Simulation summary

thermally activated ALD of rhodium on Rh(211) with [RhCp(η4-butadiene)] in the first half-cycle and O3 in the second (doses: 10 Pa for 2 s then 100 Pa for 10 s, with 5 s purges) was studied in a mean-field microkinetic model on rev-vdW-DF2 (worse than guessing on published processes) (remark: this model missed its lab check; every site acts as a step edge in the model; the precursor already loosens a ligand as it lands; the model has no sink for the precursor's carbon, so any that stays limits growth; crowding rests on a rough rule; saturation is unsure, as dense layers rebuild the surface; self-limited growth), where its net Rh growth per cycle (300 °C) equals 4.2 atoms/nm² and its net Rh growth per cycle (400 °C) equals 3.0 atoms/nm².
RhAl thermal ALD on Al/Rh-terminated RhAl(110) using Rh(CH2CHCH2)3 followed by Al(CH3CH(CH2)CH3)3 (doses: 10 Pa for 2 s then 100 Pa for 10 s, with 5 s purges) was studied in a mean-field microkinetic model on r²SCAN+rVV10//rev-vdW-DF2 (worse than guessing on published processes) (remark: this model missed its lab check; the model has no sink for the precursor's carbon, so any that stays limits growth; the cycles deposit an excess of the co-reactant's metal, with solid C favoured; the co-reactant alone keeps depositing its own metal), where its net Rh growth per cycle (300 °C) equals 0.00 atoms/nm².